| Crystal | Symmetry | Theory | Result |
|---|---|---|---|
| RbK2TlBr6 | R3, no. 146 | r2SCAN+rVV10 | ΔE$_{hull}$ 45 meV per atom; E$_{coh}$ per atom 2.80 eV per atom; ρ 3.71 g/cc; formation energy E$_{f}$ calculated with spin–orbit coupling (SOC) -1.394 eV per atom |
| Y2Pt3GaGe4 | P-4m2 | r²SCAN | L* (CIELAB colour) 76; CIELAB a* 1; color parameter b* 0.00; chroma in the CIE L*a*b* colour space 1 |
| Ti$_{2}$Ta$_{4}$W$_{3}$ | P$\bar{3}$m1 | r²SCAN | net magnetization 0.00 μB per atom |
| ScAg$_{2}$Sb | P4/mmm | r²SCAN | unscreened Drude plasma frequency ħω_p 3.95 eV; smallest principal value of unscreened ħω_p 2.65 eV; position of the lowest plasmon resonance 12.91 eV; fraction of incident sunlight absorbed by an opaque specimen 45 %; T$_{vis}$ of a 10 nm film 24 %; energy width ΔE of the hyperbolic window 0.00 eV |
| C6H5N3O2 | P212121 | HSE06 | calculated energy band gap 2.61 eV |
| RbCrW$_{2}$O$_{8}$ | P$\bar{3}$m1 | r2SCAN+U | ΔE$_{hull}$ 34 meV per atom; ρ 5.05 g/cc |
| V$_{3}$P$_{2}$ | P4/m | r²SCAN | cell volume per atom 13.1 Å³ per atom |
| Hg$_{2}$RhF$_{8}$ | P$\bar{1}$ | r²SCAN | Bader partial charge averaged over Hg sites 1.41 e; Bader partial charge averaged over Rh sites 2.04 e; Bader partial charge averaged over F sites -0.61 e |
| CsIOF$_{4}$ | Pnma | r²SCAN | shear modulus 6.4 GPa; tensile modulus 16.5 GPa; Poisson's ratio 0.30; ρ 4.06 g/cc; bulk modulus −V(∂P/∂V) 13.1 GPa; universal anisotropy index A^U 0.68 |
| Ba$_{2}$BiMnTe$_{5}$ | Cmc2$_{1}$ | r2SCAN+rVV10 | E$_{f}$ -1.11 eV per atom |
| Sc13Hf3 | Amm2 | r²SCAN | cell volume per atom 24.3 Å³ per atom |
| CaY$_{2}$Te$_{4}$ | P2/m | r2SCAN+rVV10 | Pugh's ratio B/G 1.50; longitudinal speed of sound 3.71 km/s; transverse elastic wave velocity v$_{t}$ 2.20 km/s; mean acoustic wave velocity 2.44 km/s; Θ$_{D}$ 224 K; minimum phonon thermal conductivity 0.43 W/m·K |